1. interstitial H in amorphous In-Ga oxide (In:Ga = 1:2), 180-atom sample no. 8: HSE06 + transition-state theory with r2SCAN prefactors (remark: a learned potential made the glass; the activation energy is too high, to judge by measurements) activation energy E_a for diffusion of the defect with charge +1 between 100 and 400 °C 1.68 eV, log10 of the pre-exponential factor of the diffusion coefficient in cm²/s, q = +1, from 100 to 400 °C -0.8